[r²SCAN] MoH2 (P63mc): ρ_calc = 7.83 g/cm³, energy relative to competing phases = 65 meV atom⁻¹, energy of cohesion = 3.37 eV atom⁻¹, density of states at the Fermi energy = 0.27 per eV per atom
[r²SCAN+rVV10] As2Li4Yb (R-3m): ρ_calc = 4.81 g/cm³, energy relative to competing phases = 11 meV atom⁻¹, energy of cohesion = 3.09 eV atom⁻¹, density of states at the Fermi energy = 0.45 per eV per atom